an O vacancy with added S near the interface of orthorhombic Hf0.5Zr0.5O2(100) on amorphous SiO2, 0.7 Å into the orthorhombic Hf0.5Zr0.5O2 from interface 1 / r2SCAN meta-GGA (remark: one site in one model; a lower state of another sort isn't counted; not checked against measurements) / energy released on binding a free S atom, with the defect in charge state +2 both before and after 0.90 eV / binding energy (positive if bound) relative to a free S atom (Fermi level at mid-gap of orthorhombic Hf0.5Zr0.5O2) 1.99 eV
InAl3As4 (P-43m), Ar interstitial, chemically ordered alloy / r²SCAN with HSE06 band edges (remark: the carriers may be the host's own; a lower state may be missing; such peaks were too low in GaN) / vertical emission energy for radiative electron capture by the +2 state 0.80 eV